Computed values

Formula & System & Theory & Remark & Energy of the final state relative to the neutral site alone and H2O in the gas [eV] \\
\hline
V_O near the SiO$_{2}$/4H-SiC interface, polar (0001) and (000-1) faces & 2.6 Å into the amorphous SiO2 from interface 2, the C face, (000-1), of 4H-SiC against SiO2, total charge 0, reaction: Si-Si + H2O → Si-OH + H-Si & HISS & one path at one site in one model; an end point may not be fully relaxed; not checked against measurements & -2.43 \\